Computed values

IrP2 in #61, wavelength: 630, thickness: 600, diameter: 10, bias: 0.5, gap: HSE06, bands: semilocal by HSE06, with r2SCAN's spin-orbit correction -> calculated photodiode E_g 1.52 eV